Calculated properties

At the r2SCAN meta-GGA level, PbTi4C3 [P63/mmc, #194] shows a density of 7.06 g/cm³, an energy above competing phases of 9 meV/atom, a cohesive energy of 6.40 eV/atom and a states at Fermi level of 0.32 per eV per atom.
According to r2SCAN meta-GGA, Sc2TiN3 [Immm] has a density of 4.69 g/cm³, an energy above competing phases of 12 meV/atom, a cohesive energy of 6.60 eV/atom and a states at Fermi level of 0.24 per eV per atom.
According to Boltzmann equation in r²SCAN+U, BaCuO4 [P-1, #2] has a share of the lattice thermal conductivity that is tunnelling between modes at 300 K by the Boltzmann equation in r2SCAN+U of 7.86 % and a mean width of the phonons, as a share of their frequency, in r2SCAN+U at 300 K of 3.9 %.
According to DFT-LDA, shandite Sn2Rh3S2 [R-3m, #166] has a shear modulus of 58 GPa and a Young's modulus of 151 GPa.
At the r2SCAN meta-GGA level, Fe2Co3Ga [P-3m1] shows a largest atomic moment of 3.04 μB, a magnetisation of 1.71 T, a size of the spin polarisation at Fermi level of 68 % and a lead of parallel spins over the best other order of 107 meV per magnetic atom.
At the r²SCAN+rVV10 level, HgCu2SiTe2Se2 [C2, #5] shows a lattice thermal conductivity along a at 300 K by the Boltzmann equation in r2SCAN of 1.43 W/(m K), a lattice thermal conductivity along b at 300 K by the Boltzmann equation in r2SCAN of 1.71 W/(m K), a lattice thermal conductivity along c at 300 K by the Boltzmann equation in r2SCAN of 1.71 W/(m K), a free path beyond which half of the heat is carried at 300 K by the Boltzmann equation in r2SCAN of 58.0 nm, a mean lattice thermal conductivity with one isotope of each element at 300 K by the Boltzmann equation in r2SCAN of 1.56 W/(m K) and a share of the heat-carrying phonons' scattering that is by four-phonon collisions at 300 K by the Boltzmann equation in r2SCAN of 23.0 %.
At the Meep, on r²SCAN level, Ho3As2S [Immm] shows a wire-grid extinction ratio at 365 nm of 20.4 dB and a wire-grid transmittance at 365 nm of 69 %.
According to Boltzmann equation in r²SCAN, Cd5ZnO6 [C2/m] has a mean width of the phonons, as a share of their frequency, at 300 K by the Boltzmann equation in r2SCAN of 9.48 %.
At the r2SCAN meta-GGA level, Al2GaTi [P4/mmm, #123] shows a shear modulus of 67 GPa and a Young's modulus of 168 GPa.
According to r2SCAN meta-GGA, Tl2SeCl4(100) surface [P4/mmm, #123] (remark: may be polar) has a surface energy of 0.33 J/m2.
At the r2SCAN meta-GGA level, the (01-15) surface of TiNb2C2 [R-3m] shows a surface energy of 2.25 J/m2.
According to HSE06 hybrid DFT, CdMg4Se5 [R3m, #160] has a lattice thermal conductivity along a at 300 K by the Boltzmann equation in HSE06 of 11.95 W/(m K), a lattice thermal conductivity along b at 300 K by the Boltzmann equation in HSE06 of 11.95 W/(m K), a lattice thermal conductivity along c at 300 K by the Boltzmann equation in HSE06 of 5.39 W/(m K), a free path beyond which half of the heat is carried at 300 K by the Boltzmann equation in HSE06 of 64.4 nm, a mean lattice thermal conductivity with one isotope of each element at 300 K by the Boltzmann equation in HSE06 of 10.34 W/(m K) and a share of the heat-carrying phonons' scattering that is by four-phonon collisions at 300 K by the Boltzmann equation in HSE06 of 15.4 %.